Calculated properties

added Sc atom in a-SiO2, charge +1, mean over cells' lowest sites / r2SCAN (remark: this method missed its lab check; a learned potential made the glass) / distance from Sc to its nearest neighbor 1.88 Å
NiAl (Pm-3m), scandium on a nickel site at an antiphase domain boundary lying on (110), with a shift of 1/2[1-11], after sliding sideways from the ideal structure / r2SCAN / d_min(Sc–X) at the site nearest the fault plane, X = any neighboring atom 2.556 Å / QTAIM charge of Sc at a site remote from the fault 1.27 e / shortest interatomic distance to Sc at a site far from the fault 2.656 Å / defect relaxation volume away from the fault, in the bulk-like region 14.2 Å^3